Calculations on a Si atom (bonded to 1 H at 1.48 Å and 3 Si at 2.34 to 2.35 Å; bonded to the added H; 5.0 Å into the Si from the interface) at a Si vacancy with added 4 H (charge 0; 3.4 Å into the Si from the interface) in a stack of SiO$_2$/Si(001) (model 3) with HSE06 ΔSCF (remark: atoms' shifts narrowly missed their lab check; one small model of the interface; the frozen core made Si's shifts 12% too large in test molecules) yield a Si 2p BE shift (zero at the mean line inside defect-free Si) of -0.05 eV.
With r2SCAN ΔSCF on HSE06 geometries, we obtain for a Si atom (bonded to 1 H at 1.46 Å, 2 O at 1.61 to 1.66 Å and 1 N at 1.73 Å; bonded to the added H; 1.8 Å into the amorphous SiO2 from the interface at the Si face (0001) of 4H-SiC) at an O vacancy with added 2 H (charge +2; 1.3 Å into the amorphous SiO2 from the interface at the Si face (0001) of 4H-SiC) in a stack of 4H-SiC substrate with its polar faces covered by nitrided SiO$_2$ (remark: atoms' shifts narrowly missed their lab check; one small model of the interface; the frozen core made Si's shifts 12% too large in test molecules; includes this model's interface dipole) a Si 2p binding energy minus its average over interior sites of the 4H-SiC without the defect of 1.93 eV.